Relaxed structures from a DFT study of Mo on Si's site at the C core of the basal 90° Shockley partial in SiC (P63mc)

They can include metastable forms and reference structures, such as a clean host or a free molecule. Learned potentials proposed many of the starting structures, and made any amorphous part.

The defect in the dipole's cell (C448MoSi447), relaxed in r2SCAN:
896
Lattice="19.5304 -20.1947 -1.4829 17.7455 20.1947 1.5496 0 0 12.3107" pbc="T T T"
C 7.021 -2.972 -0.08
Si 5.324 -2.263 -0.084
C 19.103 -17.971 -0.023
Si 20.901 -17.348 -0.019
C 20.985 -15.453 0.002
C 15.689 -15.425 -0.009
Si 17.463 -14.802 -0.001
Si 22.777 -14.828 0.011
C 17.5 -12.908 0.018
C 22.816 -12.921 0.032
Si 15.737 -12.276 0.016
Si 21.042 -12.287 0.028
C 10.429 -10.414 0.022
C 15.736 -10.397 0.031
C 21.053 -10.391 0.042
Si 13.963 -9.778 0.03
Si 19.272 -9.76 0.04
C 8.648 -7.95 0.007
C 13.942 -7.9 0.045
Si 10.42 -7.352 0.034
C 31.811 -5.316 0.031
Si 6.939 -4.853 -0.034
Si 28.178 -4.574 0.037
C 33.733 -2.812 0
C 28.168 -2.601 0.003
Si 31.965 -2.149 -0.018
Si 26.389 -12.31 0.052
C 26.4 -10.394 0.055
Si 24.619 -9.746 0.053
C 19.251 -7.864 0.056
C 24.616 -7.83 0.065
C 29.972 -7.823 0.053
Si 15.697 -7.259 0.053
Si 21.022 -7.231 0.063
Si 26.399 -7.176 0.067
C 10.411 -5.501 0.051
C 15.646 -5.376 0.073
C 20.969 -5.339 0.082
C 26.383 -5.255 0.08
Si 12.138 -4.811 0.063
Si 17.394 -4.728 0.08
Si 22.738 -4.693 0.091
C 12.081 -2.928 0.091
C 17.281 -2.836 0.101
C 22.622 -2.799 0.12
Si 10.317 -2.363 0.075
Si 15.486 -2.22 0.104
Si 20.795 -2.187 0.111
Si 26.225 -2.075 0.131
C 10.034 -0.509 0.136
C 15.266 -0.334 0.128
C 20.579 -0.304 0.129
Si 18.773 0.322 0.115
Si 13.44 0.277 0.152
Si 24.048 0.369 0.19
C 25.842 -0.22 0.298
C 29.62 -0.195 1.305
C 2.909 -0.322 1.436
Si 4.743 0.272 1.395
Si 31.41 0.386 1.429
Si 18.245 -17.334 1.518
C 23.656 -15.471 1.549
C 18.329 -15.442 1.536
Si 14.833 -14.776 1.532
Si 20.111 -14.813 1.544
Si 7.768 -7.345 1.54
C 7.778 -5.484 1.528
C 4.429 -2.889 1.472
C 30.997 -2.758 1.534
Si 7.821 -2.453 1.517
Si 2.706 -2.219 1.468
Si 34.666 -2.186 1.533
Si 29.207 -2.05 1.502
C 7.793 -0.612 1.463
C 34.876 -0.292 1.496
Si 36.679 0.331 1.512
C 4.943 2.178 1.458
C 31.586 2.275 1.502
Si 6.768 2.798 1.502
Si 33.36 2.882 1.518
Si 28.167 3.021 1.526
C 6.818 4.696 1.518
C 28.18 4.869 1.541
Si 29.949 5.451 1.541
Si 10.43 10.441 1.545
C 15.799 12.309 1.533
C 21.1 12.282 1.539
Si 17.583 12.93 1.532
Si 22.872 12.886 1.54
Si 12.241 12.976 1.531
C 17.642 14.823 1.513
C 22.91 14.764 1.52
Si 19.433 15.449 1.51
Si 14.097 15.485 1.508
C 19.551 17.345 1.484
Si 17.808 17.994 1.482
C 14.857 -12.894 1.551
C 20.152 -12.914 1.563
C 25.487 -12.936 1.587
Si 13.092 -12.271 1.551
Si 18.383 -12.283 1.56
Si 23.711 -12.291 1.576
C 13.088 -10.405 1.565
C 18.389 -10.394 1.575
C 23.725 -10.387 1.588
Si 11.313 -9.804 1.563
Si 16.614 -9.765 1.574
Si 21.942 -9.754 1.585
Si 27.292 -9.744 1.597
C 11.301 -7.941 1.571
C 16.589 -7.875 1.589
C 21.928 -7.85 1.6
C 27.296 -7.817 1.603
Si 13.053 -7.293 1.583
Si 18.352 -7.243 1.597
Si 23.707 -7.209 1.606
Si 29.079 -7.169 1.591
C 13.015 -5.418 1.603
C 18.296 -5.355 1.615
C 23.666 -5.31 1.625
C 29.092 -5.235 1.578
Si 9.54 -4.887 1.58
Si 14.75 -4.75 1.612
Si 20.054 -4.714 1.624
Si 30.923 -4.659 1.566
Si 25.445 -4.645 1.63
C 9.545 -3.028 1.618
C 14.645 -2.857 1.637
C 19.936 -2.821 1.646
Si 12.854 -2.257 1.643
Si 18.127 -2.201 1.641
C 10.505 2.1 1.629
C 15.941 2.202 1.632
C 21.251 2.229 1.638
C 26.431 2.39 1.636
Si 12.31 2.768 1.629
Si 17.704 2.837 1.627
Si 22.989 2.876 1.64
C 12.241 4.674 1.593
C 17.617 4.726 1.604
C 22.923 4.76 1.608
Si 8.631 5.297 1.563
Si 14.025 5.332 1.595
Si 19.382 5.364 1.602
Si 24.665 5.431 1.595
C 8.639 7.225 1.555
C 13.994 7.241 1.574
C 19.341 7.256 1.581
C 24.644 7.301 1.577
C 29.955 7.321 1.559
Si 12.208 7.869 1.568
Si 17.56 7.879 1.576
Si 22.87 7.894 1.579
Si 28.18 7.922 1.562
C 12.208 9.781 1.551
C 17.55 9.77 1.557
C 22.857 9.765 1.564
Si 15.777 10.408 1.552
Si 21.089 10.395 1.558
Si 26.398 10.381 1.566
C 25.352 -2.746 1.666
Si 23.488 -2.157 1.664
C 12.543 -0.377 1.703
C 17.923 -0.316 1.654
C 23.22 -0.279 1.715
Si 10.628 0.184 1.747
Si 16.108 0.308 1.659
Si 21.421 0.338 1.673
Si 26.624 0.545 1.88
Si 28.832 0.549 2.808
C 6.968 -3.023 3.048
Si 5.293 -2.27 3.02
C 5.474 -0.364 2.986
C 32.235 -0.263 2.982
Si 2.056 0.317 2.984
Si 7.25 0.257 2.951
Si 34.033 0.349 3.03
C 7.639 2.123 3.03
C 2.237 2.21 3.002
C 29.009 2.395 3.043
Si 4.05 2.824 3.003
Si 30.767 2.944 3.048
Si 16.776 15.464 3.048
C 16.891 17.362 3.025
C 19.101 -17.971 3.057
Si 20.898 -17.347 3.063
C 20.983 -15.452 3.081
C 15.689 -15.425 3.068
Si 17.463 -14.802 3.077
Si 22.774 -14.826 3.091
C 17.5 -12.908 3.095
C 22.815 -12.92 3.11
Si 15.737 -12.276 3.093
Si 21.041 -12.286 3.106
Si 26.389 -12.309 3.131
C 10.429 -10.415 3.098
C 15.736 -10.396 3.108
C 21.052 -10.391 3.12
C 26.4 -10.393 3.134
Si 13.963 -9.777 3.106
Si 19.272 -9.76 3.118
Si 24.619 -9.746 3.131
C 8.647 -7.949 3.084
C 13.941 -7.898 3.119
C 19.251 -7.864 3.133
C 24.616 -7.829 3.143
C 29.972 -7.823 3.131
Si 10.416 -7.346 3.105
Si 15.696 -7.258 3.129
Si 21.022 -7.23 3.141
Si 26.399 -7.176 3.145
C 10.404 -5.491 3.12
C 15.644 -5.374 3.148
C 31.811 -5.316 3.108
Si 6.917 -4.878 3.068
Si 12.133 -4.809 3.143
Si 28.179 -4.574 3.115
C 33.733 -2.811 3.077
C 28.169 -2.601 3.08
Si 31.965 -2.149 3.059
C 34.205 2.239 3.055
Si 9.53 2.685 3.138
C 9.522 4.623 3.115
C 14.937 4.709 3.139
C 20.278 4.737 3.146
C 25.547 4.832 3.135
C 30.813 4.817 3.075
Si 5.925 5.347 3.055
Si 11.32 5.295 3.125
Si 16.712 5.352 3.137
Si 22.033 5.381 3.142
Si 27.302 5.467 3.091
C 11.311 7.22 3.106
C 16.672 7.251 3.117
C 21.997 7.266 3.121
C 27.296 7.327 3.099
Si 9.532 7.869 3.095
Si 14.887 7.873 3.111
Si 20.221 7.882 3.117
Si 25.521 7.913 3.112
C 9.537 9.791 3.084
C 14.882 9.772 3.093
C 20.207 9.765 3.099
C 25.512 9.773 3.106
Si 13.106 10.418 3.087
Si 18.438 10.402 3.093
Si 23.739 10.386 3.1
C 13.126 12.33 3.072
C 18.455 12.297 3.074
C 23.74 12.26 3.084
Si 14.919 12.945 3.069
Si 20.232 12.915 3.074
C 14.973 14.841 3.051
C 20.285 14.802 3.055
Si 22.066 15.414 3.054
C 20.969 -5.339 3.159
C 26.383 -5.255 3.158
Si 17.391 -4.727 3.156
Si 22.738 -4.693 3.169
C 12.067 -2.922 3.179
C 17.275 -2.834 3.176
C 22.622 -2.799 3.197
Si 10.297 -2.386 3.202
Si 15.476 -2.218 3.177
Si 20.795 -2.187 3.188
Si 26.226 -2.075 3.208
C 15.241 -0.333 3.198
C 20.579 -0.304 3.206
Si 13.4 0.275 3.227
Si 18.773 0.323 3.191
C 13.243 2.169 3.175
C 18.608 2.215 3.169
C 23.869 2.26 3.186
Si 15.02 2.816 3.165
Si 20.36 2.851 3.171
Si 25.571 2.97 3.173
Si 24.049 0.369 3.268
C 25.843 -0.22 3.376
C 9.828 -0.554 3.451
C 8.251 -0.555 4.223
C 29.62 -0.195 4.382
Si 7.868 -2.396 4.542
C 2.877 -0.321 4.537
Si 4.675 0.297 4.522
Si 31.41 0.386 4.507
C 4.915 2.189 4.549
C 17.994 19.89 4.537
Si 18.244 -17.333 4.597
C 23.653 -15.467 4.631
C 18.328 -15.442 4.614
Si 14.833 -14.776 4.61
Si 20.11 -14.813 4.623
C 14.857 -12.894 4.629
C 20.152 -12.913 4.641
Si 13.092 -12.271 4.628
Si 18.383 -12.283 4.638
C 13.087 -10.404 4.641
Si 11.312 -9.804 4.638
C 11.3 -7.94 4.644
Si 7.767 -7.357 4.621
C 7.778 -5.505 4.61
Si 30.923 -4.659 4.644
C 4.411 -2.887 4.561
C 30.997 -2.758 4.611
Si 2.69 -2.219 4.557
Si 34.665 -2.186 4.612
Si 29.208 -2.05 4.58
C 34.874 -0.292 4.576
Si 36.676 0.332 4.595
C 31.586 2.275 4.579
Si 6.752 2.794 4.567
Si 33.36 2.882 4.596
Si 28.167 3.021 4.603
C 6.811 4.693 4.595
C 28.18 4.869 4.619
Si 8.624 5.291 4.641
Si 29.949 5.451 4.618
C 8.636 7.222 4.633
C 29.955 7.321 4.636
Si 12.205 7.865 4.644
Si 28.18 7.922 4.639
C 12.207 9.779 4.628
C 17.55 9.769 4.635
C 22.856 9.765 4.641
Si 10.43 10.441 4.622
Si 15.777 10.407 4.629
Si 21.087 10.393 4.635
Si 26.398 10.381 4.642
C 15.798 12.309 4.611
C 21.095 12.277 4.617
Si 17.582 12.93 4.61
Si 22.866 12.877 4.62
Si 12.241 12.976 4.608
C 22.895 14.748 4.603
C 17.64 14.822 4.591
Si 19.43 15.448 4.589
Si 14.097 15.485 4.586
C 19.546 17.346 4.565
Si 17.803 17.994 4.561
C 25.487 -12.939 4.665
Si 23.711 -12.292 4.655
C 18.389 -10.394 4.653
C 23.725 -10.387 4.666
Si 16.614 -9.765 4.651
Si 21.942 -9.754 4.663
Si 27.292 -9.744 4.675
C 16.589 -7.875 4.665
C 21.928 -7.85 4.677
C 27.296 -7.817 4.681
Si 13.053 -7.295 4.658
Si 18.352 -7.243 4.673
Si 23.707 -7.209 4.684
Si 29.079 -7.169 4.669
C 13.017 -5.421 4.677
C 18.296 -5.355 4.691
C 23.666 -5.31 4.702
C 29.092 -5.235 4.656
Si 9.537 -4.912 4.667
Si 14.751 -4.751 4.689
Si 20.054 -4.714 4.701
Si 25.445 -4.645 4.707
C 9.547 -3.079 4.718
C 14.647 -2.858 4.713
C 19.935 -2.821 4.722
C 25.352 -2.746 4.744
Si 12.86 -2.26 4.726
Si 18.126 -2.201 4.715
Si 23.488 -2.157 4.741
C 17.92 -0.316 4.726
Si 16.103 0.308 4.728
Si 21.422 0.338 4.749
C 10.501 2.087 4.706
C 15.941 2.201 4.706
C 21.252 2.229 4.715
C 26.431 2.39 4.714
Si 12.301 2.768 4.703
Si 17.704 2.836 4.703
Si 22.989 2.876 4.718
C 12.236 4.671 4.67
C 17.617 4.725 4.681
C 22.923 4.76 4.685
Si 14.022 5.331 4.671
Si 19.382 5.364 4.679
Si 24.665 5.431 4.672
C 13.993 7.239 4.652
C 19.341 7.256 4.659
C 24.644 7.3 4.654
Si 17.56 7.878 4.653
Si 22.87 7.893 4.656
C 12.555 -0.378 4.794
C 23.222 -0.279 4.792
Si 10.674 0.186 4.903
Si 26.624 0.544 4.958
Si 7.471 0.212 5.861
Si 28.832 0.549 5.885
C 5.597 -0.36 5.995
C 19.099 -17.969 6.137
Si 20.897 -17.345 6.145
C 15.689 -15.424 6.146
Si 6.93 -4.857 6.132
C 7.002 -2.983 6.091
Si 5.321 -2.259 6.079
Si 31.965 -2.149 6.138
C 32.234 -0.263 6.06
Si 2.046 0.321 6.077
Si 34.032 0.349 6.109
C 7.676 2.111 6.073
C 2.231 2.214 6.087
C 34.204 2.239 6.134
C 29.009 2.395 6.121
Si 4.043 2.832 6.09
Si 30.767 2.944 6.125
Si 5.925 5.342 6.133
C 13.125 12.329 6.149
Si 14.919 12.945 6.146
C 14.973 14.841 6.129
C 20.28 14.801 6.135
Si 22.058 15.412 6.136
Si 16.775 15.464 6.127
C 16.889 17.362 6.105
C 20.982 -15.45 6.161
Si 17.463 -14.802 6.155
Si 22.774 -14.826 6.172
C 17.5 -12.908 6.173
C 22.815 -12.92 6.189
Si 15.737 -12.276 6.171
Si 21.041 -12.286 6.184
Si 26.39 -12.311 6.209
C 10.43 -10.416 6.175
C 15.736 -10.397 6.186
C 21.052 -10.391 6.198
C 26.4 -10.394 6.212
Si 13.963 -9.779 6.183
Si 19.272 -9.76 6.196
Si 24.619 -9.746 6.208
C 8.649 -7.956 6.163
C 13.942 -7.901 6.195
C 19.251 -7.864 6.21
C 24.616 -7.83 6.22
C 29.972 -7.823 6.208
Si 10.42 -7.357 6.185
Si 15.697 -7.259 6.205
Si 21.022 -7.231 6.218
Si 26.399 -7.176 6.223
C 10.412 -5.508 6.201
C 15.646 -5.376 6.223
C 20.969 -5.339 6.236
C 26.383 -5.255 6.236
C 31.811 -5.316 6.186
Si 12.139 -4.82 6.222
Si 17.394 -4.728 6.232
Si 22.738 -4.693 6.246
Si 28.179 -4.574 6.193
C 33.732 -2.812 6.156
C 28.169 -2.601 6.158
C 13.248 2.17 6.247
C 18.61 2.215 6.245
Si 9.544 2.691 6.21
Si 15.023 2.817 6.24
Si 20.36 2.851 6.248
C 9.528 4.627 6.193
C 14.938 4.71 6.215
C 20.278 4.737 6.223
C 25.547 4.832 6.212
C 30.813 4.817 6.152
Si 11.322 5.297 6.202
Si 16.713 5.353 6.214
Si 22.033 5.381 6.219
Si 27.302 5.466 6.168
C 11.311 7.221 6.184
C 16.673 7.251 6.195
C 21.997 7.266 6.198
C 27.296 7.326 6.176
Si 9.532 7.868 6.172
Si 14.886 7.873 6.188
Si 20.221 7.882 6.195
Si 25.521 7.912 6.189
C 9.537 9.791 6.162
C 14.882 9.772 6.17
C 20.207 9.764 6.177
C 25.512 9.772 6.183
Si 13.105 10.418 6.164
Si 18.438 10.402 6.171
Si 23.738 10.382 6.178
C 18.454 12.296 6.152
C 23.738 12.254 6.162
Si 20.23 12.913 6.152
C 12.084 -2.936 6.258
C 17.281 -2.836 6.251
C 22.622 -2.799 6.274
Si 10.32 -2.409 6.283
Si 15.485 -2.219 6.252
Si 20.795 -2.187 6.264
Si 26.225 -2.075 6.286
C 15.259 -0.334 6.272
C 20.58 -0.304 6.281
Si 13.428 0.275 6.304
Si 18.776 0.322 6.263
Si 24.048 0.369 6.346
C 23.868 2.259 6.263
Si 25.571 2.97 6.25
C 25.842 -0.22 6.454
C 9.898 -0.575 6.555
C 8.319 -0.559 7.255
C 29.619 -0.194 7.46
C 4.43 -2.879 7.627
Si 7.895 -2.39 7.606
Si 2.707 -2.217 7.628
C 2.928 -0.32 7.598
Si 4.76 0.289 7.566
Si 31.409 0.386 7.585
C 4.938 2.183 7.617
Si 6.777 2.77 7.621
C 19.541 17.345 7.649
Si 17.8 17.994 7.644
C 17.988 19.89 7.624
Si 18.242 -17.332 7.676
C 23.66 -15.474 7.707
C 18.327 -15.441 7.693
Si 14.833 -14.777 7.688
Si 20.109 -14.812 7.701
C 14.858 -12.894 7.707
C 20.151 -12.913 7.719
C 25.49 -12.945 7.741
Si 13.092 -12.272 7.706
Si 18.383 -12.283 7.716
Si 23.713 -12.294 7.732
C 13.089 -10.406 7.719
C 18.389 -10.394 7.731
C 23.726 -10.389 7.743
Si 11.314 -9.808 7.716
Si 16.613 -9.765 7.728
Si 21.942 -9.754 7.741
C 11.304 -7.947 7.723
C 16.589 -7.876 7.743
Si 7.767 -7.354 7.695
Si 13.056 -7.301 7.736
Si 29.079 -7.168 7.746
C 7.78 -5.5 7.679
C 29.091 -5.235 7.734
Si 9.544 -4.922 7.743
Si 30.923 -4.659 7.722
C 30.996 -2.758 7.689
Si 34.664 -2.185 7.691
Si 29.207 -2.05 7.658
C 34.872 -0.291 7.656
Si 36.673 0.333 7.676
C 31.586 2.275 7.657
Si 33.359 2.882 7.674
Si 28.167 3.021 7.681
C 6.821 4.679 7.666
C 12.242 4.674 7.747
C 28.18 4.869 7.696
Si 8.629 5.291 7.715
Si 14.026 5.333 7.748
Si 24.665 5.43 7.75
Si 29.949 5.451 7.695
C 8.637 7.223 7.71
C 13.994 7.241 7.729
C 19.341 7.257 7.736
C 24.644 7.3 7.732
C 29.955 7.32 7.714
Si 12.207 7.867 7.72
Si 17.561 7.879 7.731
Si 22.87 7.892 7.734
Si 28.181 7.921 7.716
C 12.207 9.78 7.705
C 17.551 9.77 7.713
C 22.856 9.763 7.719
Si 10.431 10.441 7.699
Si 15.777 10.408 7.706
Si 21.088 10.394 7.713
Si 26.398 10.377 7.721
C 15.798 12.309 7.688
C 21.098 12.28 7.695
Si 17.582 12.93 7.688
Si 22.87 12.882 7.697
Si 12.241 12.976 7.685
C 17.639 14.822 7.67
C 22.904 14.758 7.678
Si 19.428 15.448 7.67
Si 14.097 15.485 7.664
Si 27.292 -9.744 7.753
C 21.928 -7.851 7.755
C 27.296 -7.817 7.758
Si 18.352 -7.243 7.751
Si 23.707 -7.209 7.762
C 13.025 -5.43 7.754
C 18.297 -5.356 7.769
C 23.665 -5.31 7.78
Si 14.757 -4.755 7.766
Si 20.055 -4.714 7.778
Si 25.445 -4.645 7.785
C 9.563 -3.094 7.794
C 14.664 -2.863 7.789
C 19.938 -2.822 7.799
C 25.351 -2.745 7.822
Si 12.883 -2.265 7.801
Si 18.131 -2.203 7.792
Si 23.487 -2.157 7.819
C 17.932 -0.317 7.801
Si 16.124 0.308 7.8
Si 21.42 0.338 7.827
C 10.52 2.08 7.78
C 15.947 2.202 7.78
C 21.251 2.229 7.792
C 26.431 2.39 7.792
Si 12.313 2.769 7.777
Si 17.707 2.837 7.779
Si 22.989 2.876 7.796
C 17.619 4.726 7.757
C 22.923 4.76 7.763
Si 19.383 5.365 7.757
C 12.604 -0.38 7.867
C 23.22 -0.279 7.87
Si 10.735 0.169 7.985
Si 26.624 0.544 8.036
Si 7.519 0.204 8.924
Si 28.831 0.549 8.964
C 5.644 -0.366 9.068
C 32.233 -0.262 9.138
Si 2.075 0.319 9.143
C 7.701 2.106 9.148
C 19.103 -17.97 9.212
Si 20.902 -17.347 9.217
C 20.984 -15.452 9.237
C 15.689 -15.424 9.224
Si 17.462 -14.801 9.233
Si 22.777 -14.829 9.246
Si 15.737 -12.276 9.249
C 8.649 -7.955 9.239
Si 6.935 -4.858 9.204
C 7.011 -2.986 9.154
C 33.731 -2.812 9.234
C 28.168 -2.601 9.236
Si 5.336 -2.26 9.151
Si 31.964 -2.149 9.216
Si 34.03 0.349 9.188
C 2.243 2.212 9.161
C 34.203 2.24 9.212
C 29.008 2.395 9.199
Si 4.06 2.821 9.164
Si 30.767 2.944 9.203
C 30.813 4.817 9.23
Si 5.932 5.332 9.206
Si 27.302 5.466 9.246
Si 9.534 7.87 9.248
C 9.538 9.792 9.239
C 14.883 9.774 9.248
Si 13.106 10.419 9.241
Si 18.438 10.402 9.249
C 13.126 12.33 9.227
C 18.456 12.298 9.23
C 23.739 12.255 9.239
Si 14.919 12.945 9.224
Si 20.233 12.916 9.23
C 14.972 14.841 9.207
C 20.286 14.804 9.211
Si 22.067 15.418 9.209
Si 16.774 15.464 9.206
C 16.888 17.361 9.185
C 17.499 -12.908 9.251
C 22.816 -12.922 9.266
Si 21.042 -12.287 9.261
Si 26.39 -12.311 9.284
C 10.43 -10.416 9.254
C 15.737 -10.397 9.264
C 21.053 -10.391 9.276
C 26.4 -10.394 9.289
Si 13.963 -9.779 9.262
Si 19.272 -9.76 9.273
Si 24.619 -9.746 9.286
C 13.942 -7.901 9.276
C 19.251 -7.864 9.288
C 24.616 -7.83 9.298
C 29.972 -7.823 9.286
Si 10.423 -7.361 9.262
Si 15.697 -7.26 9.284
Si 21.022 -7.231 9.296
Si 26.399 -7.176 9.3
C 10.419 -5.515 9.278
C 15.648 -5.377 9.303
C 20.969 -5.339 9.314
C 26.383 -5.255 9.313
C 31.811 -5.316 9.264
Si 12.15 -4.83 9.297
Si 17.396 -4.729 9.311
Si 22.738 -4.693 9.324
Si 28.178 -4.574 9.27
C 12.114 -2.954 9.329
C 17.287 -2.837 9.33
Si 10.36 -2.429 9.344
Si 15.496 -2.221 9.33
Si 20.795 -2.188 9.343
C 15.293 -0.335 9.343
Si 18.774 0.322 9.344
C 13.266 2.174 9.319
C 18.608 2.214 9.324
C 23.868 2.26 9.341
Si 9.567 2.7 9.277
Si 15.033 2.822 9.315
Si 20.359 2.85 9.326
Si 25.571 2.97 9.328
C 9.536 4.633 9.266
C 14.944 4.714 9.291
C 20.278 4.736 9.301
C 25.547 4.831 9.29
Si 11.329 5.303 9.277
Si 16.716 5.355 9.291
Si 22.033 5.38 9.298
C 11.314 7.225 9.261
C 16.675 7.253 9.272
C 21.997 7.266 9.276
C 27.296 7.326 9.254
Si 14.889 7.875 9.265
Si 20.221 7.882 9.273
Si 25.521 7.911 9.267
C 20.207 9.765 9.255
C 25.512 9.77 9.261
Si 23.738 10.383 9.255
C 22.622 -2.799 9.353
Si 26.225 -2.075 9.364
C 20.579 -0.305 9.361
Si 13.484 0.279 9.363
Si 24.047 0.369 9.423
C 25.841 -0.22 9.531
C 9.99 -0.603 9.579
C 8.471 -0.611 10.226
C 29.619 -0.194 10.538
Si 4.801 0.274 10.647
C 4.434 -2.888 10.695
Si 7.918 -2.391 10.659
Si 2.715 -2.216 10.701
Si 29.207 -2.05 10.735
C 2.94 -0.32 10.668
C 34.876 -0.292 10.73
Si 36.68 0.332 10.747
Si 31.408 0.386 10.663
C 4.955 2.175 10.695
C 31.585 2.275 10.735
Si 6.787 2.759 10.69
C 6.829 4.674 10.745
C 17.641 14.823 10.747
Si 19.432 15.45 10.745
Si 14.096 15.485 10.742
C 19.549 17.347 10.721
Si 17.807 17.995 10.718
C 18.004 19.891 10.694
Si 18.244 -17.333 10.751
C 23.661 -15.474 10.781
C 18.328 -15.441 10.769
Si 14.833 -14.776 10.765
Si 20.11 -14.813 10.777
C 14.857 -12.894 10.784
C 20.152 -12.913 10.796
C 25.49 -12.943 10.817
Si 13.092 -12.271 10.784
Si 18.383 -12.283 10.793
Si 23.713 -12.294 10.808
C 13.088 -10.405 10.798
C 18.389 -10.394 10.808
C 23.726 -10.389 10.821
Si 11.313 -9.805 10.796
Si 16.614 -9.765 10.807
Si 21.942 -9.754 10.818
Si 27.292 -9.744 10.83
C 11.302 -7.944 10.805
C 16.589 -7.875 10.822
C 21.928 -7.851 10.833
C 27.296 -7.817 10.836
Si 7.767 -7.353 10.771
Si 13.055 -7.299 10.817
Si 18.352 -7.243 10.83
Si 23.707 -7.209 10.839
Si 29.079 -7.169 10.824
C 7.783 -5.499 10.754
C 13.024 -5.428 10.838
C 18.296 -5.356 10.848
C 29.091 -5.235 10.811
Si 9.549 -4.924 10.816
Si 14.758 -4.755 10.845
Si 30.923 -4.659 10.8
C 30.996 -2.758 10.767
Si 34.666 -2.185 10.767
C 10.548 2.102 10.84
Si 12.332 2.784 10.847
Si 33.359 2.882 10.752
Si 28.167 3.021 10.759
C 12.252 4.684 10.823
C 17.618 4.726 10.836
C 22.923 4.76 10.841
C 28.18 4.869 10.774
Si 8.635 5.296 10.788
Si 14.033 5.339 10.825
Si 19.383 5.364 10.835
Si 24.665 5.43 10.828
Si 29.949 5.451 10.773
C 8.639 7.225 10.787
C 13.998 7.245 10.806
C 19.341 7.257 10.814
C 24.644 7.3 10.81
C 29.955 7.32 10.792
Si 12.21 7.871 10.797
Si 17.561 7.88 10.809
Si 22.87 7.893 10.812
Si 28.181 7.921 10.795
C 12.208 9.782 10.782
C 17.551 9.77 10.791
C 22.857 9.764 10.797
Si 10.431 10.442 10.777
Si 15.777 10.408 10.784
Si 21.089 10.395 10.791
Si 26.398 10.378 10.798
C 15.799 12.31 10.766
C 21.099 12.28 10.772
Si 17.583 12.93 10.765
Si 22.871 12.883 10.773
Si 12.241 12.976 10.763
C 22.908 14.757 10.752
C 23.665 -5.31 10.858
Si 20.055 -4.714 10.857
Si 25.445 -4.645 10.863
C 9.576 -3.104 10.851
C 14.669 -2.864 10.869
C 19.937 -2.822 10.879
C 25.351 -2.745 10.899
Si 12.892 -2.266 10.873
Si 18.13 -2.203 10.874
Si 23.487 -2.157 10.897
C 12.678 -0.376 10.907
C 17.928 -0.317 10.886
C 23.22 -0.279 10.948
Si 16.117 0.308 10.888
Si 21.42 0.338 10.906
C 15.943 2.202 10.863
C 21.251 2.229 10.871
C 26.431 2.39 10.869
Si 17.706 2.837 10.86
Si 22.988 2.876 10.873
Si 10.86 0.188 10.967
Si 26.623 0.545 11.114
Si 28.831 0.549 12.042
C 5.601 -0.408 12.158
C 32.235 -0.263 12.215
Mo 7.927 0.224 12.163
Si 2.072 0.316 12.209
C 2.244 2.21 12.234
Si 4.061 2.82 12.235
Si 34.033 0.349 12.263
C 7.742 2.215 12.28
C 34.204 2.239 12.289
C 29.008 2.395 12.276
Si 30.767 2.944 12.281
C 9.55 4.658 12.343
C 30.812 4.817 12.308
Si 5.931 5.335 12.282
Si 27.302 5.467 12.324
C 11.318 7.231 12.339
C 27.296 7.327 12.332
Si 9.534 7.871 12.326
Si 14.888 7.875 12.344
Si 25.521 7.912 12.345
C 9.538 9.792 12.317
C 14.883 9.774 12.326
C 20.208 9.766 12.333
C 25.512 9.773 12.339
Si 13.106 10.419 12.32
Si 18.438 10.402 12.327
Si 23.738 10.384 12.333
C 13.126 12.33 12.305
C 18.456 12.297 12.307
C 23.739 12.257 12.316
Si 14.919 12.945 12.302
Si 20.233 12.915 12.307
C 14.973 14.841 12.284
C 20.287 14.803 12.287
Si 22.068 15.417 12.282
Si 16.776 15.464 12.282
C 16.891 17.362 12.26
C 13.25 2.172 12.407
C 18.608 2.215 12.403
C 23.868 2.26 12.419
Si 9.626 2.748 12.36
Si 15.025 2.818 12.398
Si 20.359 2.85 12.404
Si 25.571 2.97 12.406
C 14.94 4.711 12.371
C 20.278 4.737 12.379
C 25.547 4.832 12.368
Si 11.341 5.315 12.355
Si 16.714 5.353 12.371
Si 22.033 5.381 12.375
C 16.674 7.252 12.35
C 21.997 7.266 12.354
Si 20.221 7.882 12.351
C 18.003 19.89 13.767
